DFT results

## SiH3Cl adsorbed on the Mo(110) surface
RPBE//rev-vdW-DF2 results
remark: the same calculation in rev-vdW-DF2 missed its lab check on binding energies; some starts fell apart, so it may be short-lived
adsorption free energy in the harmonic approximation at 200 °C and 10 Pa: -0.66 eV
adsorption free energy in the harmonic approximation at 300 °C and 10 Pa: -0.42 eV
adsorption free energy in the harmonic approximation at 400 °C and 10 Pa: -0.17 eV